Task: estimate the N12 result for rhombohedral Pd₉Te₁₆N₂ in R3m (far pair) (remark: doubtful: it includes the strain energy of another functional's geometry).
Answer: defect–defect interaction energy (negative if attractive) -0.148 eV

Q: What does HSE06 give for silicon incorporated on the carbon sublattice in rhombohedral trinickel carbide in R3̄c (1 in 8)?
A: The electronic DOS in a window of about ±0.4 eV centered on the Fermi energy is 0.334 states/eV per atom.

Q: What does PBEsol give for Cl substituting for Se (site 2 of 6) in Mg3CdZn2Se6 in Cm (1 in 18)?
A: The computed widest gap in the density of states around E_F is 1.336 eV and the computed HOMO-LUMO energy gap ΔE_HL is 0.000 eV.

Task: estimate the r2SCAN result for a neutral vacant magnesium site in cubic MgYScAl in F4̄3m (32-atom cell).
Answer: average outward relaxation of the first-neighbor shell around the defect -0.130 Å and maximum host-atom displacement 0.217 Å

Task: estimate the HISS result for a (11-20) film of RuAgCu2 (about 8 Å thick) (remark: doubtful).
Answer: highest spin moment of any atom 1.653 μ_B

Task: estimate the PET-OMat-S (machine-learned potential) result for rhombohedral Ga₄BP₅ in R3m (remark: without LO-TO splitting).
Answer: maximum zone-center phonon frequency (no LO-TO splitting) 708 cm-1

Task: estimate the HSE06 result for hexagonal Mg₃Zr₄ in P6₃/m.
Answer: electronic DOS in a window of about ±0.4 eV centered on the Fermi energy 0.656 states/eV per atom

Task: estimate the MS0 result for lanthanum incorporated on the barium sublattice in tetragonal Ba₄Ca₅ in I4/mmm (1 in 12).
Answer: electronic DOS in a window of about ±0.4 eV centered on the Fermi energy 1.425 states/eV per atom

Q: What does PBEsol give for Bi substituting for Hf in CsRbAg2HfSe4 in P2 (1 in 4)?
A: The ΔE_sub is 4.8 eV.

Task: estimate the r2SCAN result for rhombohedral KYIn₂Cl₆ in R3.
Answer: lattice constant a 7.803 Å and c lattice constant 18.66 Å

Q: What does rev-vdW-DF2 give for Ga substituting for Si in Ag2ZnSiTe4 in I-42m (1 in 5)?
A: The computed HOMO-LUMO energy gap ΔE_HL is 0.000 eV.

Task: estimate the r2SCAN+rVV10 result for monoclinic Sn₂TiS₄Se₂ in C2/m (remark: doubtful: the gap is so narrow that the bands may be crossed or inverted).
Answer: computed band gap 0.1 eV